Computed values

OH-covered a-SiO₂ with 4.1 OH nm⁻², reaction O-H* + O-Ni(acac)* → (O)2Ni* + Hacac (later ligand exchange; following O-H* + Ni(acac)2 → O-Ni(acac)* + Hacac; the grafted Ni is bonded to one O, one OH and one Si of the surface), surface supercell of 1.45 nm² | ωB97M-V//r2SCAN+rVV10 (remark: r2SCAN+rVV10 missed its lab check on barriers; a second program differs on some of this step's energies; a spin crossing wasn't calculated; a structure isn't fully relaxed; its electronic state is in doubt; one patch of a glass that a learned potential made; the path ends above the lowest product, and the step's own rise may be far lower) | ΔE‡_overall, largest rise from any state to a subsequent one, desorption step included 2.77 eV
reaction of GeCl₄ with CH₃CH(CH₃)OH to form GeCl₃OCH(CH₃)₂ and HCl in the gas phase | transition-state theory with Eckart tunneling on CCSD(T)//ωB97X-D3(BJ) (remark: the same calculation in ωB97M-V missed its lab check on rates; its basis overbinds saddles with such heavy atoms, so the barrier is probably too low) | decadic logarithm of the reaction rate constant in cm³ per molecule per second at 100 °C in the high-pressure limit -24.0 | decadic logarithm of the reaction rate constant in cm³ per molecule per second at 200 °C in the high-pressure limit -22.1 | decadic logarithm of the reaction rate constant in cm³ per molecule per second at 300 °C in the high-pressure limit -20.9 | decadic logarithm of the reaction rate constant in cm³ per molecule per second at 400 °C in the high-pressure limit -20.0
a-InGaZnO (In:Ga:Zn = 10:1:1), O atom (bonded to 3 In; 3.26 Å from the defect) at an O vacancy (charge +2; the missing O was bonded to 4 In; nearest metals In at 2.3 Å, In at 2.5 Å, In at 2.5 Å, In at 3.1 Å and In at 3.6 Å) | r2SCAN (remark: such values missed their lab check; a learned potential made the glass) | oxygen-17 quadrupolar coupling C_Q 5.27 MHz | EFG tensor asymmetry 0.45
w-aluminium nitride, Be-Ge pair (Be_Al–Ge_Al), charge +1, spin 1/2, about C1 symmetry, nucleus: Al with 4 N at 1.87 to 1.90 Å, 1.89 Å from the atom with the most spin | HSE06 (remark: the isotropic part lacks core polarization) | isotropic hyperfine parameter a for ²⁷Al -27.0 MHz | ²⁷Al dipolar hyperfine coupling b (A∥ = a_iso + 2b) 1.02 MHz